DFT results

* a single Fe adatom at a B step (with a triangular microfacet) of Au(111): transition-state theory on PBEsol with r2SCAN+rVV10's prefactor (remark: the same calculation in r2SCAN+rVV10 missed its lab check on barriers) downhill hop rate across the step edge, per path, 25 °C 530 s⁻¹, downhill hop rate across the step edge, per path, 100 °C 49000 s⁻¹, downhill hop rate across the step edge, per path, 250 °C 8.5e+06 s⁻¹, downhill hop rate across the step edge, per path, 400 °C 1.5e+08 s⁻¹
* isolated Cr adatom on Rh(111) at an A step (square microfacet): transition-state theory on r2SCAN+rVV10 with PBEsol's prefactor (remark: this method missed its lab check on barriers; the slab's magnetism may be an artefact) downhill hop rate across the step edge, per path, 25 °C 63000 s⁻¹, downhill hop rate across the step edge, per path, 100 °C 2.3e+06 s⁻¹, downhill hop rate across the step edge, per path, 250 °C 1.4e+08 s⁻¹, downhill hop rate across the step edge, per path, 400 °C 1.3e+09 s⁻¹
* a single Nb adatom at an A step (with a square microfacet) of Pd(111): transition-state theory on PBEsol (remark: the same calculation in r2SCAN+rVV10 missed its lab check on barriers; the adatom is metastable, as it's lower once it enters or rearranges the surface) downhill hop rate across the step edge, per path, 25 °C 1.4e-15 s⁻¹, downhill hop rate across the step edge, per path, 100 °C 4.3e-10 s⁻¹, downhill hop rate across the step edge, per path, 250 °C 0.00075 s⁻¹, downhill hop rate across the step edge, per path, 400 °C 2.2 s⁻¹
* isolated Au adatom at the B-type step (triangular microfacet) on Ti(0001): transition-state theory on r2SCAN+rVV10 with PBEsol's prefactor (remark: this method missed its lab check on barriers) downhill hop rate across the step edge, per path, 25 °C 75 s⁻¹, downhill hop rate across the step edge, per path, 100 °C 8800 s⁻¹, downhill hop rate across the step edge, per path, 250 °C 2e+06 s⁻¹, downhill hop rate across the step edge, per path, 400 °C 4.1e+07 s⁻¹
* isolated Zr adatom on Os(0001) at an A step (square microfacet): transition-state theory on r2SCAN+rVV10 (remark: this method missed its lab check on barriers; the program warned about an electronic state) downhill hop rate across the step edge, per path, 25 °C 2.0 s⁻¹, downhill hop rate across the step edge, per path, 100 °C 550 s⁻¹, downhill hop rate across the step edge, per path, 250 °C 330000 s⁻¹, downhill hop rate across the step edge, per path, 400 °C 1.2e+07 s⁻¹